Simulation summary

With r2SCAN ΔSCF on r2SCAN+rVV10 geometries, we obtain for a surface Al atom (bonded to 3 O, and to O of the adsorbate; 0.5 Å above the adsorbate-free surface's top heavy atom) beside reacted acetic acid (split into C2H3O2 (on Al) and H (on O)) on clean (0001)-oriented α-Al2O3 surface (adsorption density 0.73 nm⁻²) (remark: other products may be lower) an Al 2p3/2 binding energy shift relative to the substrate peak of 0.10 eV, an Al 2p3/2 initial-state shift vs. the substrate line of -0.36 eV and a core-hole screening contribution to the Al 2p3/2 BE shift relative to the substrate signal of 0.46 eV.
With DFT-HSE06, we obtain for Br on Ge's site in diamond-cubic Ge (space group Fd-3m) (charge +1) (remark: rough, as its electronic state depends on the k-points; rough, as an atom is too loosely held to be harmonic) a minimum principal value of the onsite force-constant tensor Φ_ii of the bromine atom of 1.2 eV/Å², a Br self-force constant in the principal direction of intermediate stiffness of 1.2 eV/Å² and a maximum principal value of the onsite force-constant tensor Φ_ii of the bromine atom of 1.9 eV/Å².
Calculations on the reaction SiH4 → SiH3* + H* on dehydrated amorphous SiO2 with 1.4 free OH groups per nm² and strained, exposed Si atoms (in-plane cell area 1.45 nm²) with rev-vdW-DF2//r2SCAN+rVV10 (remark: r2SCAN+rVV10 missed its lab check on barriers; one patch of a glass that a learned potential made; the slab has a lower form) yield an E_a from the adsorbed state of 0.38 eV and an apparent barrier (transition state vs. separated reactants) of 0.08 eV.
Calculations on YNiGa4 (space group Cmcm) (structure optimized with r2SCAN, axes chosen so that b > c > a) with DFT-r2SCAN yield a v_F (Fermi-surface average) of 7.51 ×10⁵ m/s.
With DFT-HSE06, we obtain for a nitrogen-for-oxygen substitution complexed with a lithium-for-zinc substitution (N_O–Li_Zn) in InGaZnO4 (space group P2/m) (Ga and Zn ordered in rows, charge -1, spin 1/2, on the O site with 2 Ga and 2 Zn at a mean 2.03 Å, about Cs symmetry, nucleus: N with 2 Ga at 1.90 Å and 1 Zn at 1.96 Å, part of the defect and with the most spin) an a_iso(¹⁴N) of 33.4 MHz, a dipolar hyperfine coupling T of ¹⁴N (A∥ = A_iso + 2T) of 40.8 MHz, a ¹⁴N nuclear quadrupole coupling constant of 4.35 MHz, an asymmetry parameter η of 0.26, an atomic spin population (Voronoi partitioning) of 0.881 electrons and a spin-up minus spin-down s occupation in the atom's PAW sphere of 0.023 electrons.
Calculations on a C atom (bonded to 2 H and 2 C) of intact adsorbed Si(nPr)(OMe)3 on hydroxylated monoclinic HfO2 (-111) facet with 2.3 terminal OH and 2.3 μ-OH groups per nm² (adsorption density 0.76 nm⁻²) with r2SCAN ΔSCF on r2SCAN+rVV10 geometries (remark: its lab check passed, but had no case like this) yield a C 1s binding energy (referenced to the vacuum level of the adsorbate-free surface, calibrated to one measured line) of 289.33 eV.
Calculations on an O atom (bonded to Mo, and to Co of the surface) of intact adsorbed MoO2Cl2 on clean Co(0001) (adsorption density 1.19 nm⁻²) with RPBE ΔSCF on r2SCAN+rVV10 geometries (remark: not checked against measurements; partly dissociated, with a bond stretched by over 18%; at best metastable, as a reacted form is lower) yield an O 1s BE shift (after adding the work function of the surface without adsorbates, reference: O attached to Mo in MoO2Cl2 vapor) of -3.40 eV.
Calculations on a sodium-for-gallium substitution (Na_Ga) in wurtzite GaN (charge 0, spin 1, about Cs symmetry, nucleus: Ga with 4 N at 1.87 to 1.98 Å, 3.96 Å from the atom with the most spin) with DFT-HSE06 yield a ⁶⁹Ga quadrupole coupling constant of -18.7 MHz, an asymmetry parameter η of 0.51, an atomic spin population (Voronoi partitioning) of -0.002 electrons, a spin-up minus spin-down s occupation in the atom's PAW sphere of -0.001 electrons, a N_p↑ − N_p↓ in the atom's PAW sphere of -0.002 electrons and a d contribution to the site's PAW-sphere spin magnetisation of 0.001 electrons.
With r2SCAN-D4//ωB97X-D3(BJ), we obtain for the gas-phase dissociative ionization e⁻ + Ti(iPr)Cl3 → Ti(iPr)Cl2 + Cl⁺ + 2 e⁻ (remark: not checked against measurements) a 0 K thermochemical limit for the reaction of 17.54 eV.
Calculations on the gas-phase abstraction Rh(C2H4)2(acac) + CH3 → Rh(CH3C(O)CHC(CH2)O)(C2H4)2 + CH4 (acac: acetylacetonate) with ωB97X-D3(BJ) yield an activation entropy at 298 K and 1 bar relative to the separated reactants on the doublet surface of -121.6 J/(mol K) and a ΔZPVE from the separated reactants to the doublet TS of -2.6 kJ mol⁻¹.
Calculations on 1,3-dimethylimidazol-2-ylidene adsorbed on clean Ru(0001) (in-plane cell area 1.01 nm²) with optB88-vdW//r2SCAN+rVV10 (remark: not checked against measurements) yield a molecular ΔE_ads (negative for binding) of -2.58 eV.
With rev-vdW-DF2, we obtain for B2 adspecies on the Al termination of RuAl(100) (remark: this method missed its lab check) an E_form using BH3 gas and H2 gas as references of 0.01 eV.